Q: What does r2SCAN+rVV10 give for the (110) surface of Cs4Bi2O5 (space group Cmcm)?
A: The surface energy σ is 0.3 J/m^2.

Task: estimate the r²SCAN result for the (10-12) Lu3CuSiSe7 surface (space group No. 173).
Answer: surface energy σ 0.6 J/m^2

Task: estimate the r²SCAN result for the (11-20) RuIr2Zn9 surface (space group No. 164) (remark: perhaps lowered by a distortion).
Answer: surface energy σ 1.2 J/m^2

Q: What does r2SCAN+rVV10 give for the (20-1) surface of Li4Ca3Ge2N6 (space group C2/m)?
A: The surface energy σ is 0.9 J/m^2.